Computed values

Task: estimate the r2SCAN result for Mn5Fe13Ga7Ge3 (Pmm2, no. 25).
Answer: ρ_calc 7.88 g/cm³, formation energy with respect to competing phases 43 meV atom⁻¹ and DOS at EF 0.49 per eV per atom

Q: What does HSE06 give for Li2SiTe3 (Cmc2_1, no. 36)?
A: The calculated electronic band gap is 1.99 eV.

Q: What does r2SCAN+rVV10 give for Ac2Pd2Hg (Pmmn, no. 59)?
A: The ΔEf is -0.77 eV per atom.

Q: What does r2SCAN+rVV10, against HSE06's band edges give for the Li(Mg) defect in MgZnSe2 (Pna2_1, no. 33)?
A: The donor transition level below the conduction band minimum is 3.12 eV, the dopant acceptor level above the valence band maximum is 0.62 eV and the energy separation between the deepest defect level and the nearest band edge is 0.62 eV.

Q: What does VASP (r2SCAN) give for silicon strained by −0.1% and containing 7.5×10¹⁴ antimony atoms per cm³?
A: The impurity binding energy is 35.9 meV, the √⟨r²⟩ is 3.12 nm and the impurity freeze-out temperature is 59.0 K.

Q: What does our DFT code (r2SCAN) give for zinc-doped GaAs with a dopant concentration of 10^16.4 cm⁻³, annealed at 400 °C after growth at 600 °C, an anion share of 0.2 and a hydrogen partial pressure of 10^−1 bar (remark: in holes, at the solubility limit)?
A: The log10 doping limit (cm⁻³) is 19.85.

Task: estimate the PBE result for HO–Si(NH)–O–Si–CCH dimers at +1.5% strain.
Answer: strain and steric energy 0.62 eV per dimer

Q: What does an optimally tuned hybrid (PBE-based) give for Cs2InAlO4 (I-4, no. 82)?
A: The tuned short-range exact-exchange admixture is 27.6 % and the Wannier function spread (tuning orbital) is 3.19 Å².

Task: estimate the DFT code (PBEsol) result for Si: silicon with 1 O and 3 H added, in charge state −1, structure b7bb46.
Answer: net change in energy since the start -1.57 eV

Task: estimate the r2SCAN result for Er2NiSn6 (Cmmm).
Answer: ρ_calc 8.53 g/cm³, formation energy with respect to competing phases 84 meV atom⁻¹ and DOS at EF 0.37 per eV per atom

Q: What does r2SCAN+rVV10 give for BaSrF4 (P4/nmm, no. 129)?
A: The ΔEf is -4.24 eV per atom.

Q: What does VASP (PBEsol with hybrid band edges) give for WSe2 grown at 950 °C (anion share 0.7) with Nb at a doping level of 10^20.3 cm⁻³?
A: The log10 of the free hole concentration p in cm⁻³ is 20.30, the thermal ionisation energy of the acceptor is 0.139 eV and the supersaturation in energy terms is -0.244 eV.

Task: estimate the r2SCAN result for Zr2GeSb3 (Pmc21).
Answer: ρ_calc 7.55 g/cm³, formation energy with respect to competing phases -3 meV atom⁻¹, cohesive energy (E_coh) 4.46 eV per atom and DOS at EF 0.27 per eV per atom

Task: estimate the r2SCAN+rVV10 result for the (010) surface of SbO(AsO4) (P2_12_12_1, no. 19) (atoms: as cut).
Answer: semilocal IP 8.57 eV and semilocal electron affinity χ = E_vac − EC 5.66 eV

Q: What does r2SCAN give for the (010) surface of NiS2 (Pnnm)?
A: The work function is 4.88 eV.

Q: What does Quantum ESPRESSO (PBE, equivalent core) give for the Si dimer terminated by F on the left atom and Cl on the right at a strain of +1%?
A: The 2p core-level shift (CLS) of the right-hand silicon atom is 0.67 eV.

Q: What does r2SCAN+rVV10 give for scandium oxide fluoride (ScOF) (Pbca, no. 61)?
A: The formation energy with respect to competing phases is -21 meV atom⁻¹.

Task: estimate the PBE result for BaIr2Sn2 (I4/mmm, no. 139) (no spin).
Answer: ρ_calc 10.49 g/cm³, cohesive energy (E_coh) 4.97 eV per atom and DOS at EF 0.49 per eV per atom

Task: estimate the PBE result for the LiMgHf2Sb2(111) surface (P-4m2, no. 115).
Answer: work function 3.78 eV

Task: estimate the r2SCAN result for Ca2PBr (R-3m, no. 166).
Answer: ρ_calc 2.93 g/cm³ and formation energy with respect to competing phases -53 meV atom⁻¹

Task: estimate the PBE result for the LaTiNb8(001) surface (P4/nmm, no. 129).
Answer: surface energy per unit area 0.66 J/m2

Q: What does VASP (PBEsol, Makov-Payne) give for vacancy on a fourfold site neighboring Sn in HfO2 for Δμ(O) = −1 eV?
A: The thermal ionization energy of the first trapped electron is 2.02 eV, the optical ionization energy of the first trapped electron is 3.41 eV and the effective correlation energy U is -0.494 eV.

Task: estimate the r2SCAN result for ZrNiP (P6_3/mmc, no. 194).
Answer: ΔEf -1.25 eV per atom

Task: estimate the r2SCAN result for beryllium tungstate (BeWO4) (I-4, no. 82).
Answer: electron effective mass for density of states calculations 9.52 m₀, minimum directional electron effective mass 3.03 m₀, maximum directional electron effective mass 4.09 m₀, vertical energy gap from the conduction band edge to the next band up 0.66 eV, hole density-of-states effective mass 10.60 m₀ and effective hole mass mh* along the direction of smallest mass 3.04 m₀